- ScGe in Cmcm, compare: elements: GGA-PBEsol PBEsol equilibrium volume 18.57 Å³/atom, E_form at the PBEsol level -0.910 eV atom⁻¹
- Sc₂Fe₃Si₃ in P4/nmm, compare: mixture: GGA-PBEsol PBEsol equilibrium volume 14.11 Å³/atom, E_form at the PBEsol level -0.703 eV atom⁻¹, highest PBEsol on-site magnetic moment 0.51 Bohr magnetons